First-principles data

Task: estimate the HSE06 result for the Sr–F complex (SrLa–FO) in hexagonal La2O3 (P-3m1) (remark: shallow levels aren't counted).
Answer: highest stable charge 1 e and lowest stable charge -2 e

Q: What does HSE06 give for the C–C complex (CO–CO) in alpha-quartz O2Si (P3221) (remark: the host may rearrange around C_O–C_O(+2); shallow levels aren't counted)?
A: The highest stable charge is 2 e.

Task: estimate the HSE06 result for F on O's site next to Sr on Hf's site in HfO2 (Pca21) (remark: the host may rearrange around F_O–Sr_Hf(+2); shallow levels aren't counted).
Answer: highest stable charge 2 e

Task: estimate the HSE06 result for Ag on Cd's site next to P on Te's site in zinc-blende CdTe (F-43m) (remark: shallow levels aren't counted).
Answer: highest stable charge 2 e and lowest stable charge -2 e

Q: What does HSE06 give for the Si–F complex (SiHf–FO) in HfO4Si (I41/amd) (remark: shallow levels aren't counted)?
A: The highest stable charge is 2 e.

Task: estimate the HSE06 result for the Si–Au complex (Si_i–Au_Si) in Si (remark: Au_Si–Si_i(+1) has rearranged away from the named sites; shallow levels aren't counted).
Answer: highest stable charge 1 e

Q: What does HSE06 give for the H–C complex (H_i–C_O) in monoclinic O2Zr (remark: C_O–H_i(+7) may not be converged; shallow levels aren't counted)?
A: The highest stable charge is 7 e.

Q: What does HSE06 give for the O–As complex (ON–AsN) in GaN (remark: shallow levels aren't counted)?
A: The highest stable charge is 2 e and the lowest stable charge is 1 e.

Q: What does HSE06 give for O on N's site next to a vacancy of N in β-Si3N4 (P63/m) (remark: shallow levels aren't counted)?
A: The highest stable charge is 2 e.

Q: What does HSE06 give for the Ga–Ga complex (GaAl–GaAl) in θ-Al2O3 (remark: shallow levels aren't counted)?
A: The highest stable charge is 0 e.

Q: What does HSE06 give for the C–Be complex (CB–BeB) in BN (F-43m) (remark: shallow levels aren't counted)?
A: The highest stable charge is 0 e and the lowest stable charge is -2 e.

Task: estimate the HSE06 result for the vacancy–Be complex (VGa–BeGa) in monoclinic Ga2O3 (remark: Be_Ga–v_Ga(+1) can rearrange into a lower defect; a lower state of Be_Ga–v_Ga(+1) may be missing; Be_Ga–v_Ga can rearrange into a lower defect; shallow levels aren't counted).
Answer: highest stable charge 1 e

Q: What does HSE06 give for the H–vacancy complex (H_i–V_As) in c-AsB (remark: v_As–H_i can rearrange into a lower defect; shallow levels aren't counted)?
A: The highest stable charge is 1 e.

Q: What does HSE06 give for O on P's site next to S on P's site in zinc-blende InP (F-43m) (remark: shallow levels aren't counted)?
A: The highest stable charge is 2 e.

Q: What does HSE06 give for Mg on Hf's site in HfZrO4 (Pc) (an ordered alloy) (remark: the host may rearrange around Mg_Hf(+1); a lower state of Mg_Hf(+1) may be missing; shallow levels aren't counted)?
A: The highest stable charge is 1 e.

Task: estimate the HSE06 result for the S–Li complex (SN–LiAl) in AlN (remark: shallow levels aren't counted).
Answer: highest stable charge 2 e and lowest stable charge -1 e